Crystal, Symmetry, System, Functional, Electronic density of states near the Fermi level (within about 0.4 eV) [states/eV per atom]
Ta₂Nb₅V₅ intermetallic, P2/c, 2 + 2 superlattice, AM05, 1.371